Simulation summary

Within GGA-PBE, CuPt-ordered InGaP2 ((0001)-plane biaxial strain: +1%) is found to have a lowest Γ-point phonon frequency excluding acoustic modes (imaginary reported as negative) of 65.15 cm-1.
Within GFN1-xTB (tight binding), AlGa4P3As2 in R3m is found to have a lowest Γ-point phonon frequency excluding acoustic modes (imaginary reported as negative) of 40.42 cm-1.
Within GGA-PBEsol, aluminum sulfide in R3 is found to have a lowest Γ-point phonon frequency excluding acoustic modes (imaginary reported as negative) of 78.53 cm-1, a mean electronic dielectric constant ε∞ of 5.333, an isotropically averaged refractive index n(λ → ∞) of 2.309 and a ne − no of 0.045.
Within GGA-PBEsol, YScAl2O6 in I-42m is found to have a lowest Γ-point phonon frequency excluding acoustic modes (imaginary reported as negative) of -237.5 cm-1.
Within vdW-DF-C09, sodium silver oxide (NaAgO2) in C2/m (sheared by +1.5% between the [010] and [100] axes) is found to have a lowest Γ-point phonon frequency excluding acoustic modes (imaginary reported as negative) of 160.9 cm-1.
wurtzite cadmium selenide (uniaxial strain ε = +1% along [0001]) was studied in Stillinger-Weber (force field), where its lowest Γ-point phonon frequency excluding acoustic modes (imaginary reported as negative) equals 73.50 cm-1.
hafnium niobium nitride (HfNbN2) in P-3m1 was studied in SevenNet-0 (machine-learned potential), where its lowest Γ-point phonon frequency excluding acoustic modes (imaginary reported as negative) equals 83.68 cm-1.
wurtzite zinc oxide in P63mc was studied in LDA, where its lowest Γ-point phonon frequency excluding acoustic modes (imaginary reported as negative) equals 87.36 cm-1.